Computed values

Within r2SCAN, Y2AsSe (R-3m) is found to have a wavelength (dip in reflectance) of 680 nm and a reflectance (dip in reflectance) of 4 %.

Within r2SCAN, Nb3WMo8 (Immm) is found to have a wavelength (dip in reflectance) of 560 nm and a reflectance (dip in reflectance) of 56 %.

ZrRh2Zn (P4/mmm) was studied in r2SCAN, where its wavelength (dip in reflectance) equals 420 nm and its reflectance (dip in reflectance) equals 43 %.

CrGa4 (Im-3m) was studied in r2SCAN, where its wavelength (dip in reflectance) equals 440 nm and its reflectance (dip in reflectance) equals 46 %.

Within r2SCAN, Sc2MgNi2 (Immm) is found to have a wavelength (dip in reflectance) of 480 nm and a reflectance (dip in reflectance) of 48 %.

Within r2SCAN, Pd2TaIn (P4/mmm) is found to have a wavelength (dip in reflectance) of 460 nm and a reflectance (dip in reflectance) of 41 %.

Within r2SCAN, YbNi4Tl (F-43m) is found to have a wavelength (dip in reflectance) of 420 nm and a reflectance (dip in reflectance) of 39 %.

Ca2RhCu (P21/m) was studied in r2SCAN, where its wavelength (dip in reflectance) equals 440 nm and its reflectance (dip in reflectance) equals 46 %.

Within r2SCAN+rVV10, La3PSe2 (C2/c) is found to have a wavelength (dip in reflectance) of 660 nm and a reflectance (dip in reflectance) of 7 %.

Within r2SCAN, Li2AgSn (F-43m) is found to have a wavelength (dip in reflectance) of 530 nm and a reflectance (dip in reflectance) of 3 %.

Within r2SCAN, Sc2MgZn2 (P4/mbm) is found to have a wavelength (dip in reflectance) of 660 nm and a reflectance (dip in reflectance) of 54 %.

BaPtAs (I41md) was studied in r2SCAN+rVV10, where its wavelength (dip in reflectance) equals 410 nm and its reflectance (dip in reflectance) equals 29 %.

Within r2SCAN, TiIrPtZn (F-43m) is found to have a wavelength (dip in reflectance) of 480 nm and a reflectance (dip in reflectance) of 42 %.

YPt4In6 (I-42m) was studied in r2SCAN, where its wavelength (dip in reflectance) equals 700 nm and its reflectance (dip in reflectance) equals 43 %.

HfNbSi (P4/nmm) was studied in r2SCAN, where its wavelength (dip in reflectance) equals 550 nm and its reflectance (dip in reflectance) equals 49 %.

ordered Hf3In0.8Al0.2 (P4/mmm) was studied in r2SCAN, where its wavelength (dip in reflectance) equals 720 nm and its reflectance (dip in reflectance) equals 58 %.

V4MnGa (P4/mmm) was studied in r2SCAN, where its wavelength (dip in reflectance) equals 460 nm and its reflectance (dip in reflectance) equals 53 %.

Within r2SCAN, ordered Hf0.5Zr0.5Ga3 (P4/mmm) is found to have a wavelength (dip in reflectance) of 540 nm and a reflectance (dip in reflectance) of 55 %.

Within r2SCAN+U+rVV10, KCrBrCl2 (P4/mmm) is found to have a wavelength (dip in reflectance) of 620 nm and a reflectance (dip in reflectance) of 1 %.

BaYPd2As2 (P-3m1) was studied in r2SCAN, where its wavelength (dip in reflectance) equals 420 nm and its reflectance (dip in reflectance) equals 25 %.

LaPd3O4 (Pm-3n) was studied in r2SCAN, where its wavelength (dip in reflectance) equals 670 nm and its reflectance (dip in reflectance) equals 28 %.

Zr2Pd9Bi (P4/mmm) was studied in r2SCAN, where its wavelength (dip in reflectance) equals 650 nm and its reflectance (dip in reflectance) equals 55 %.

ScTi2Ta (P4/mmm) was studied in r2SCAN, where its wavelength (dip in reflectance) equals 410 nm and its reflectance (dip in reflectance) equals 46 %.

Within r2SCAN+rVV10, La6Si2AsTe3 (C2/m) is found to have a wavelength (dip in reflectance) of 630 nm and a reflectance (dip in reflectance) of 28 %.